BiInS3 (No. 40) was studied in r²SCAN+rVV10 (remark: elastically unstable), where its single-crystal elastic constant C11 equals 116 GPa, its single-crystal elastic constant C12 equals 21.1 GPa, its single-crystal elastic constant C13 equals 28.3 GPa, its single-crystal elastic constant C22 equals 36.7 GPa, its single-crystal elastic constant C23 equals 8.8 GPa and its single-crystal elastic constant C33 equals 78.9 GPa. BaGe2Pt2 (No. 63) was studied in r2SCAN, where its single-crystal elastic constant C11 equals 142 GPa, its single-crystal elastic constant C12 equals 69.4 GPa, its single-crystal elastic constant C13 equals 21.3 GPa, its single-crystal elastic constant C22 equals 134 GPa, its single-crystal elastic constant C23 equals 46.1 GPa and its single-crystal elastic constant C33 equals 76.2 GPa. Mg2ZnSb2 (Ibam) was studied in r2SCAN, where its single-crystal elastic constant C44 equals 35.1 GPa, its single-crystal elastic constant C55 equals 33.5 GPa and its single-crystal elastic constant C66 equals 24.4 GPa. TeTi3 (No. 11) was studied in r2SCAN, where its single-crystal elastic constant C46 equals -4.9 GPa. Within r2SCAN, Zr8Mn (I4/mmm) is found to have a single-crystal elastic constant C11 of 143 GPa, a single-crystal elastic constant C12 of 43.6 GPa, a single-crystal elastic constant C13 of 75.6 GPa, a single-crystal elastic constant C33 of 105 GPa, a single-crystal elastic constant C44 of 52.4 GPa and a single-crystal elastic constant C66 of 12.2 GPa. SeTa2 (No. 12) was studied in r2SCAN, where its single-crystal elastic constant C11 equals 222 GPa, its single-crystal elastic constant C12 equals 95.2 GPa, its single-crystal elastic constant C13 equals 95.4 GPa, its single-crystal elastic constant C22 equals 252 GPa, its single-crystal elastic constant C23 equals 101 GPa and its single-crystal elastic constant C33 equals 235 GPa. BaZnGe (P63/mmc) was studied in r2SCAN, where its single-crystal elastic constant C11 equals 100 GPa, its single-crystal elastic constant C12 equals 23.5 GPa, its single-crystal elastic constant C13 equals 21.1 GPa, its single-crystal elastic constant C33 equals 79.4 GPa and its single-crystal elastic constant C44 equals 27.2 GPa. Within r²SCAN+U, BCoO3 (No. 2) is found to have a single-crystal elastic constant C24 of -26.2 GPa, a single-crystal elastic constant C25 of 5.4 GPa, a single-crystal elastic constant C26 of 1.9 GPa, a single-crystal elastic constant C34 of -29.2 GPa, a single-crystal elastic constant C35 of -28.2 GPa and a single-crystal elastic constant C36 of 4.9 GPa.